DFT results

scheelite-type lutetium orthovanadate (I41/a), O self-interstitial (O_i)
functional: r2SCAN with HSE06 band edges
emission width at 300 K (hole capture at charge -2): 0.63 eV

CsNa2BO3 (Pmmn), (110) slab, terminated by a half-occupied layer of Cs over Na
functional: DFT (r2SCAN)
surface energy: 0.43 J/m2